{"formula": "CH3CH2OH* → CH3CHOH* + H* on Rh(111) precovered with 3.0 CH2CHCH2/nm²", "case": "1.01 nm² cell", "xc": "harmonic transition-state theory on optB88-vdW//rev-vdW-DF2", "remark": "the same calculation in rev-vdW-DF2 missed its lab check on clean surfaces' barriers; any barrier to entering the layer is left out", "log10 of the reaction probability per collision from the gas (300 °C, if the layer doesn't block it)": -4.2}
{"formula": "gas-phase dissociative ionization e⁻ + TeMe(NEt2) → Te(NEt2) + CH3⁺ + 2 e⁻", "xc": "B2GP-PLYP-D3(BJ)//ωB97X-D3(BJ)", "remark": "not checked against measurements", "thermochemical threshold energy at 0 K [eV]": 11.73}
{"formula": "the reaction HfCp2(NH)Cl* → HfCp2(NH)* + Cl* on Hf/N-terminated HfN(100)", "xc": "harmonic transition-state theory on optB88-vdW//rev-vdW-DF2", "remark": "the same calculation in rev-vdW-DF2 missed its lab check on barriers", "log10 of the forward rate constant in s⁻¹ (200 °C)": 11.2, "log10 of the forward rate constant in s⁻¹ (300 °C)": 11.4, "log10 of the forward rate constant in s⁻¹ (400 °C)": 11.5}
{"formula": "HfB2", "sg": "P6/mmm", "case": "Sn migration by the vacancy mechanism, on Hf's site, paired with a vacancy of Hf", "xc": "RPBE on r2SCAN geometries", "remark": "not checked against measurements; an upper bound; activation energies built on it missed their lab check", "migration barrier (within the (001) plane) [eV]": 5.38, "upper bound on the migration barrier (in all three dimensions) [eV]": 8.75, "top of the highest hop in which the guest moves (above the lowest guest-vacancy pair) [eV]": 0.74}
{"formula": "bixbyite In2O3", "case": "vanadium on the In site, charge +1, spin 1/2, on the In site with 6 O at a mean 2.19 Å, about C2 symmetry, nucleus: V with 6 O at 1.88 to 2.19 Å, part of the defect and with the most spin", "xc": "r2SCAN on HSE06 geometries", "remark": "transition-metal guests' couplings missed their lab check; the orbital term is left out, and may be large", "isotropic ⁵¹V hyperfine coupling a [MHz]": -98.0, "axial ⁵¹V hyperfine coupling b (A∥ = a + 2b) [MHz]": -98.5}
{"formula": "V_O–Cl pair near the monoclinic HfO2(001)/amorphous SiO2 heterointerface", "case": "0.7 Å into the monoclinic HfO2 from interface 1", "xc": "HISS", "remark": "one site in one model; the defect moves or rebonds away from this site; not checked against measurements", "binding energy (positive if bound) relative to a free Cl atom (charge +1 before and after) [eV]": 3.02, "binding energy (positive if bound) relative to a free Cl atom (Fermi level at the VBM of monoclinic HfO2) [eV]": -1.45, "binding energy (positive if bound) relative to a free Cl atom (Fermi level at mid-gap of monoclinic HfO2) [eV]": 1.81}
{"formula": "a-InGaZnO (In:Ga:Zn = 2:1:3)", "case": "O atom (bonded to 1 In, 2 Ga and 1 Zn at 1.89 to 2.32 Å), defect-free, quenched sample 3", "xc": "r²SCAN", "remark": "such values missed their lab check; a learned potential made the glass", "quadrupole coupling C_Q of ¹⁷O [MHz]": -1.83, "field-gradient asymmetry η": 0.34}
{"formula": "IM2 in aqueous acid hydrolysis (H3O⁺) of the Si–N bond of the silicon nitride model cluster SiF3–NHSiH3", "case": "6 further explicit waters, etchant at 1 mol/L, associative path; at this point: adduct", "xc": "ωB97M-V/SMD//B3LYP-D4", "Si-N Wiberg bond order (bond to the leaving group)": 0.73, "intrinsic atomic orbital charge on the central Si [e]": 1.96, "intrinsic atomic orbital charge on the leaving N [e]": -1.18, "Si-O Wiberg bond order (new bond)": 0.65}
{"formula": "aqueous [Au(C2H7NO)2(H2O)]³⁺", "case": "square planar, singlet, ligand bound by 1 alcohol OH and 2 amine N, protonated at alcohol O and coordinated alcohol O; ligand, in any protonation state: ethanolamine", "xc": "B3LYP-D4/C-PCM with 12 explicit outer waters", "mean bond length from Au to the ligand's amine N [Å]": 2.032, "mean bond length from Au to the ligand's alcohol OH [Å]": 2.061, "mean bond length from Au to water [Å]": 2.050, "number of hydrogen bonds donated to the outer waters": 7, "number of hydrogen bonds accepted from the outer waters": 0.00}
{"formula": "a-InGaZnO (In:Ga:Zn = 3:2:1)", "case": "O atom (bonded to 2 In and 1 Zn at 1.90 to 2.10 Å), defect-free, quenched sample 6", "xc": "HSE06 on r2SCAN geometries", "remark": "such values missed their lab check; a learned potential made the glass", "quadrupole coupling C_Q of ¹⁷O [MHz]": 4.71}
{"formula": "the reaction N2O* → NO* + N* on Mo(110) precovered with 2.3 acac per nm²", "case": "1.75 nm² cell, acac: acetylacetonate", "xc": "rev-vdW-DF2", "remark": "this method missed its lab check on clean surfaces' barriers; the layer has a lower arrangement that the search missed; the barrier may be too high, as the path starts above the reactants' lowest state; the layer rearranges into a higher form than its reference, and a lower one may exist", "reverse activation barrier from the separately adsorbed products [eV]": 2.67, "energy of the transition state relative to the gas-phase reactant [eV]": -2.05}
{"formula": "ZrC", "sg": "Fm-3m, No. 225", "case": "Li on the Zr site (Li_Zr), rich limits set by the pure elements or spontaneous vacancies, ignoring other compounds", "xc": "r²SCAN", "remark": "not checked against measurements", "solution energy (Zr-rich, Li from bulk Li) [eV]": 5.32, "solution energy (C-rich, Li from bulk Li) [eV]": 4.18}
{"formula": "interstitial O2 in an amorphous In–Ga–Zn oxide with atomic ratio In:Ga:Zn = 1:4:1", "xc": "DD-PBE0", "remark": "a learned potential made the glass; not checked against measurements, and a related check on crystals missed", "standard deviation over sites beside voids of the effective correlation energy U [eV]": 0.47}
{"formula": "bare, unpassivated (-111) surface of the monoclinic polymorph of ZrO2", "case": "surface Zr atom (bonded to 5 O, and to Cl of the adsorbate; 0.8 Å below the adsorbate-free surface's top heavy atom) beside the adsorbed product of the step TiCl3* → TiCl2* + Cl* (earlier: TiCl4 dissociates at its bond to Cl), coverage 0.75 per nm²", "xc": "r2SCAN ΔSCF on r2SCAN+rVV10 geometries", "remark": "its lab check passed, but had no case like this; its calibration, in a metal, may not carry over; the product may have lower forms; less sure for a transition metal in a compound", "core-level Zr 3d5/2 binding energy (from the vacuum level of the adsorbate-free surface, calibrated to one measured line) [eV]": 186.77}
{"formula": "ScAl", "sg": "Pm-3m", "case": "free-standing 1.18 nm thick (100) film, 7 atomic layers, both faces Al-terminated", "xc": "RPBE on rescaled r2SCAN geometries", "remark": "this method missed its lab check on elements' work functions", "work function [eV]": 3.74}
{"formula": "(Zn, Ti)-codoped w-AlN with Zn on 16.7% and Ti on 16.7% of cation sites", "case": "(0001) film at +2% biaxial strain, one quasi-random Al32Zn8Ti8N48 cell, uniform polarization reversal through the layered hexagonal structure", "xc": "GGA-PBEsol", "remark": "the same calculation in r2SCAN+rVV10 missed its lab check; real films switch at far lower fields", "intrinsic coercive field from the path's steepest slope (forward) [MV/cm]": 17.2, "intrinsic coercive field from the path's steepest slope (backward) [MV/cm]": 16.7}